crystal & case & method & remark & mean Born effective charge of Sb along a [e] & mean Born effective charge of Sb along b [e] & mean Born effective charge of Sb along c [e] & mean Born effective charge of Ti along a [e] & mean Born effective charge of Ti along b [e] & mean Born effective charge of Ti along c [e] \\
\hline
anatase TiO2 with 1 Mg for Ti and 2 Sb for Ti in 16 formula units & lowest arrangement found, stress-free, space group C2, the ideal anatase cell's axes a ≤ b & PBEsol on r²SCAN+rVV10 geometries & not checked against measurements & 5.93 & 5.93 & 4.83 & 6.07 & 6.07 & 5.51 \\